First-principles data

formula	symmetry	case	experimental value	method	result
HfSnO4	Cmmm	temperature: 300, grain: 20	-	r2SCAN meta-GGA	maximum directional lattice thermal conductivity at 300 K from the Boltzmann transport equation with r2SCAN 46.55 W/m·K; isotope-pure κph at T = 300 K, averaged over directions (BTE, r2SCAN) 33.56 W/m·K; Γ_4ph/Γ_total of heat-carrying phonons at 300 K (r2SCAN, BTE) 4.0 %; phonon mean free path at 50% cumulative lattice thermal conductivity at 300 K (BTE, r2SCAN) 75.1 nm; lattice thermal conductivity along the a axis at 300 K from the Boltzmann transport equation with r2SCAN 25.33 W/m·K; component of the lattice thermal conductivity tensor along b at 300 K (DFT-r2SCAN, BTE) 26.92 W/m·K
AuNa2Sb	Cmcm	temperature: 300	-	r2SCAN+rVV10	maximum directional lattice thermal conductivity at 300 K from the Boltzmann transport equation with r2SCAN 1.15 W/m·K; isotope-pure κph at T = 300 K, averaged over directions (BTE, r2SCAN) 0.93 W/m·K; Γ_4ph/Γ_total of heat-carrying phonons at 300 K (r2SCAN, BTE) 18.7 %; phonon mean free path at 50% cumulative lattice thermal conductivity at 300 K (BTE, r2SCAN) 15.5 nm; lattice thermal conductivity along the a axis at 300 K from the Boltzmann transport equation with r2SCAN 0.88 W/m·K; component of the lattice thermal conductivity tensor along b at 300 K (DFT-r2SCAN, BTE) 0.75 W/m·K
Al3Sc2La3O12	Ia-3d	temperature: 300	-	r2SCAN meta-GGA	maximum directional lattice thermal conductivity at 300 K from the Boltzmann transport equation with r2SCAN 7.19 W/m·K; Γ_4ph/Γ_total of heat-carrying phonons at 300 K (r2SCAN, BTE) 3.7 %; phonon mean free path at 50% cumulative lattice thermal conductivity at 300 K (BTE, r2SCAN) 236.4 nm; lattice thermal conductivity along the a axis at 300 K from the Boltzmann transport equation with r2SCAN 7.19 W/m·K; component of the lattice thermal conductivity tensor along b at 300 K (DFT-r2SCAN, BTE) 7.19 W/m·K; lattice contribution to the c-axis thermal conductivity at 300 K from Boltzmann transport theory at the r2SCAN level 7.19 W/m·K
ZnCdTeS	Pmm2	temperature: 300	-	r2SCAN meta-GGA	maximum directional lattice thermal conductivity at 300 K from the Boltzmann transport equation with r2SCAN 7.59 W/m·K; isotope-pure κph at T = 300 K, averaged over directions (BTE, r2SCAN) 7.04 W/m·K; Γ_4ph/Γ_total of heat-carrying phonons at 300 K (r2SCAN, BTE) 24.5 %; phonon mean free path at 50% cumulative lattice thermal conductivity at 300 K (BTE, r2SCAN) 100.9 nm; lattice thermal conductivity along the a axis at 300 K from the Boltzmann transport equation with r2SCAN 7.34 W/m·K; component of the lattice thermal conductivity tensor along b at 300 K (DFT-r2SCAN, BTE) 7.59 W/m·K
AlN	Fm-3m	temperature: 300, grain: 20	AlN (wurtzite, P63mc): thermal conductivity 2.85 W/(cm K) (300 K, highest measured value)	r2SCAN meta-GGA	maximum directional lattice thermal conductivity at 300 K from the Boltzmann transport equation with r2SCAN 75.33 W/m·K; isotope-pure κph at T = 300 K, averaged over directions (BTE, r2SCAN) 75.38 W/m·K; Γ_4ph/Γ_total of heat-carrying phonons at 300 K (r2SCAN, BTE) 6.0 %; phonon mean free path at 50% cumulative lattice thermal conductivity at 300 K (BTE, r2SCAN) 66.4 nm; lattice thermal conductivity along the a axis at 300 K from the Boltzmann transport equation with r2SCAN 75.33 W/m·K; component of the lattice thermal conductivity tensor along b at 300 K (DFT-r2SCAN, BTE) 75.33 W/m·K
MgZrN2	P3m1	temperature: 300	-	r2SCAN meta-GGA	maximum directional lattice thermal conductivity at 300 K from the Boltzmann transport equation with r2SCAN 25.07 W/m·K; isotope-pure κph at T = 300 K, averaged over directions (BTE, r2SCAN) 23.31 W/m·K; 4ph share of heat-carrying phonon scattering at T = 300 K in r2SCAN 5 %; phonon mean free path at 50% cumulative lattice thermal conductivity at 300 K (BTE, r2SCAN) 66.2 nm; lattice thermal conductivity along the a axis at 300 K from the Boltzmann transport equation with r2SCAN 25.07 W/m·K; component of the lattice thermal conductivity tensor along b at 300 K (DFT-r2SCAN, BTE) 25.07 W/m·K
SnHgLi2Te4	I-42m	temperature: 300	-	r2SCAN+rVV10	maximum directional lattice thermal conductivity at 300 K from the Boltzmann transport equation with r2SCAN 1.57 W/m·K; isotope-pure κph at T = 300 K, averaged over directions (BTE, r2SCAN) 1.37 W/m·K; Γ_4ph/Γ_total of heat-carrying phonons at 300 K (r2SCAN, BTE) 30.8 %; phonon mean free path at 50% cumulative lattice thermal conductivity at 300 K (BTE, r2SCAN) 28.9 nm; lattice thermal conductivity along the a axis at 300 K from the Boltzmann transport equation with r2SCAN 1.57 W/m·K; component of the lattice thermal conductivity tensor along b at 300 K (DFT-r2SCAN, BTE) 1.57 W/m·K
Sn2In4Cd2AsP7	Cm	temperature: 300	-	r2SCAN+rVV10	maximum directional lattice thermal conductivity at 300 K from the Boltzmann transport equation with r2SCAN 21.88 W/m·K; isotope-pure κph at T = 300 K, averaged over directions (BTE, r2SCAN) 21.34 W/m·K; Γ_4ph/Γ_total of heat-carrying phonons at 300 K (r2SCAN, BTE) 21.9 %; phonon mean free path at 50% cumulative lattice thermal conductivity at 300 K (BTE, r2SCAN) 354.8 nm; lattice thermal conductivity along the a axis at 300 K from the Boltzmann transport equation with r2SCAN 21.18 W/m·K; component of the lattice thermal conductivity tensor along b at 300 K (DFT-r2SCAN, BTE) 20.30 W/m·K